Simulation summary

## cristobalite-like GeSe₂ [I4̄2d], fluorine replacing selenium, at the chemical potential limit most favorable to the defect
r2SCAN+rVV10 with HSE06 band edges results
ΔE_f(q = +1) with the Fermi energy at the VBM: 0.26 eV
ΔE_f(q = 0) with the Fermi energy at the VBM: 1.12 eV
ΔE_f(q = -1) with the Fermi energy at the VBM: 2.33 eV